DFT results

Within PET-OMat-S (machine-learned potential), TiV₂WN₄ in #25 ((001) biaxial strain, ε_∥ = +1.6%, ε_⊥ = 0) is found to have an energy relative to the unstrained structure of 12.16 meV atom⁻¹ and an avg. in-plane stress (+ = tension) of 12.58 GPa. Within SevenNet-l3i5 (machine-learned potential), HfTi₃Si₈ in #21 ((001) biaxial strain, ε = +2%) is found to have an energy relative to the unstrained structure of 9.833 meV atom⁻¹ and an avg. in-plane stress (+ = tension) of 5.208 GPa. In₂Ga₂P₃Sb in #38 (-1.6% axial strain in the [100] direction) was studied in DFT (PBE), where its energy relative to the unstrained structure equals 1.874 meV atom⁻¹ and its longitudinal stress in uniaxial tension (+) or compression (−) equals -1.452 GPa. AgCu2Sb in P3m1 (-1.5% uniaxial strain along [11-20]) was studied in MACE-MPA-0 (machine-learned potential), where its energy relative to the unstrained structure equals 0.348 meV atom⁻¹ and its longitudinal stress in uniaxial tension (+) or compression (−) equals -0.418 GPa. Within DFT (LDA), Sb₄SeTe₅ in #12 (-1.5% axial strain in the [100] direction) is found to have an energy relative to the unstrained structure of 0.899 meV atom⁻¹ and a longitudinal stress in uniaxial tension (+) or compression (−) of -0.629 GPa. Within MACE-MPA-0+D3(BJ) (machine-learned potential), HfPtS₂Se₂ in #10 (+3.38% shear, axes [001] and [010]) is found to have an energy relative to the unstrained structure of 1.868 meV atom⁻¹ and a stress in shear of 0.816 GPa. Within DFT (LDA), In₅P₂Sb₃ in #44 (+1% axial strain in the [010] direction) is found to have an energy relative to the unstrained structure of 0.657 meV atom⁻¹ and a longitudinal stress in uniaxial tension (+) or compression (−) of 0.698 GPa. NaNbS₂ in #194 ((11-20) biaxial strain, ε = -3%) was studied in DFT (PBEsol), where its energy relative to the unstrained structure equals 17.87 meV atom⁻¹ and its avg. in-plane stress (+ = tension) equals -5.569 GPa. Ga₄SeS₃ in #156 ((0001) biaxial strain, ε = -1.6%) was studied in DFT (LDA), where its energy relative to the unstrained structure equals 5.405 meV atom⁻¹ and its avg. in-plane stress (+ = tension) equals -2.406 GPa. ZrTiCu₂ in #38 ((100) biaxial strain, ε_∥ = +1.6%, ε_⊥ = 0) was studied in EAM (force field) (remark: doubtful: it relaxed to a cell whose proportions differ from the given one's by over 8%), where its energy relative to the unstrained structure equals 5.931 meV atom⁻¹ and its avg. in-plane stress (+ = tension) equals 3.699 GPa. Cr₂TiS₄ in #12 (-2% axial strain in the [001] direction) was studied in SevenNet-0 (machine-learned potential), where its energy relative to the unstrained structure equals 2.059 meV atom⁻¹ and its longitudinal stress in uniaxial tension (+) or compression (−) equals -1.897 GPa. chalcopyrite CuInSe₂ in #122 (+1.5% axial strain in the [110] direction) was studied in PBEsol+D3(BJ), where its energy relative to the unstrained structure equals 0.911 meV atom⁻¹ and its longitudinal stress in uniaxial tension (+) or compression (−) equals 0.921 GPa.